Calculated properties

At the DFT-r2SCAN level, a (100)-oriented surface of Sn3GaBa2 in Cm (outermost layer a half-occupied layer of Ba, subsurface Ba and Ga) shows an E_vac − EF of 2.2 eV.
At the DFT-r2SCAN level, a (100)-oriented surface of InNbRu2 in Fm-3m (outermost layer NbIn, subsurface 2 Ru) shows an E_vac − EF of 4.1 eV.
At the DFT-r2SCAN level, a (111)-oriented surface of NaCl-type RhH (outermost layer a half-occupied layer of H, subsurface Rh) shows an E_vac − EF of 5.3 eV.
According to DFT-r2SCAN, the (001) surface of Ni19Ge12 in C2 (ending in Ni2Ge3 over 3 Ni, Ni2Ge3, 3 Ni and NiGe3) has an E_vac − EF of 4.5 eV.
According to DFT-r2SCAN, a (001)-oriented surface of NbHf2Sb in P4/mmm (outermost layer a half-occupied layer of Sb, subsurface Hf) has an E_vac − EF of 4.8 eV.
At the DFT-r2SCAN level, the (11-1) surface of Ca4RhAg in C2/c (ending in Ca over Rh) shows an E_vac − EF of 2.8 eV.
According to DFT-r2SCAN, the (001) surface of IrSn4 in Ccce (ending in 2 Sn over Ir) has an E_vac − EF of 4.3 eV.
According to DFT-r2SCAN, a (10-10)-oriented surface of Au5Sr in P6/mmm (outermost layer a half-occupied layer of Au, subsurface Au) has an E_vac − EF of 4.6 eV.
According to DFT-r2SCAN, a (100)-oriented surface of Mn2ZnSe4 in Fd-3m (outermost layer a half-occupied layer of Zn, subsurface 2 Se) has an E_vac − EF of 5.5 eV.
At the DFT-r2SCAN level, a (20-1)-oriented surface of Fe2Y2Si2C in C2/m (outermost layer Si, subsurface Fe) shows an E_vac − EF of 4.9 eV.
At the DFT-r2SCAN level, a (111)-oriented surface of Ga3Mn in P4_2/mnm (outermost layer a half-occupied layer of Ga, subsurface Ga) shows an E_vac − EF of 4.2 eV.
At the DFT-r2SCAN level, a (10-11)-oriented surface of NiAs-type NbS (outermost layer Nb, subsurface S) shows an E_vac − EF of 3.5 eV.
According to DFT-r2SCAN, a (10-10)-oriented surface of ZnCuSr2O2Se2 in P3m1 (outermost layer ZnO (out of CuZnO2), subsurface SrSe) has an E_vac − EF of 4.5 eV.
According to DFT-r2SCAN, a (111)-oriented surface of G-phase Ni16Nb6Si7 (outermost layer 3 Nb, subsurface 3 Ni) has an E_vac − EF of 4.5 eV.
According to DFT-r2SCAN, a (101)-oriented surface of Au2AgCuMg2Sc2 in P-4m2 (outermost layer a half-occupied layer of CuAg, subsurface 2 Sc) has an E_vac − EF of 3.4 eV.
At the DFT-r2SCAN level, a (103)-oriented surface of InAg2SrGe in Imm2 (outermost layer a half-occupied layer of In, subsurface Ge) shows an E_vac − EF of 3.4 eV.
According to DFT-r2SCAN, a (001)-oriented surface of Ir2Nb5Ti in P-4m2 (outermost layer a half-occupied layer of Ti, subsurface Nb2Ir) has an E_vac − EF of 4.0 eV.
According to DFT-r2SCAN, the (100) surface of Ca2NiSn6 in Amm2 (ending in NiSn4 over Ca2Sn2) has an E_vac − EF of 4.5 eV.
At the DFT-r2SCAN level, a (110)-oriented surface of pyrite-type PtSb2 in Pa-3 (outermost layer a half-occupied layer of Sb, subsurface PtSb) shows an E_vac − EF of 4.6 eV.
At the DFT-r2SCAN level, the (111) surface of ZrCu4Ag in F-43m (ending in 3 Cu over Zr) shows an E_vac − EF of 4.9 eV.
At the DFT-r2SCAN level, a (010)-oriented surface of ReHo2B6 in Pbam (outermost layer B, subsurface HoB) shows an E_vac − EF of 3.5 eV.
At the DFT-r2SCAN level, a (101)-oriented surface of Pt2MgCa2 in Immm (outermost layer Mg, subsurface Ca) shows an E_vac − EF of 3.3 eV.
At the DFT-r2SCAN level, a (0001)-oriented surface of RhLa2Si3 in P6/mmm (outermost layer 2 La, subsurface RhSi3) shows an E_vac − EF of 3.2 eV.
At the DFT-r2SCAN level, a (311)-oriented surface of Ti8ON7 in Fm-3m (outermost layer Ti (out of 3 Ti), subsurface Ti) shows an E_vac − EF of 3.0 eV.